Calculated properties

## one CO2 molecule on free-standing monolayer 1H-MoS2 with a hole of one ring (three Mo and three S columns)
r2SCAN+rVV10 results
remark: r2SCAN+rVV10 missed its lab check on the few such cases measured; the empty sheet may be in a higher spin state; one such state, which may not be the lowest
chemisorbed-state energy referenced to the gas phase: -3.06 eV